Simulation summary

[SevenNet-l3i5 (machine-learned potential)] Mg3Pd12Ag (P4/mmm), neutral interstitial H atom (H_i), 32-atom supercell, elemental reference states: defect formation energy = -0.06 eV
[HSE06] Zr2PdNi3In2 (P-4m2), Ti at the Zr position (Ti_Zr), 1 in every 8 substituted: density of states within about 0.4 eV of the Fermi level = 0.520 states/eV per atom
[CHGNet 0.3.0 (machine-learned potential)] Sr3As2 (0 1 0) surface (Immm), 11.9-Å-thick slab: surface energy = 0.32 J/m²
[rVV10] Ge2Sb4SeTe7 (Pm), neutral Sb-on-Ge antisite (site 1 of 2), 28-atom cell, from the pure elements: defect formation energy = 0.33 eV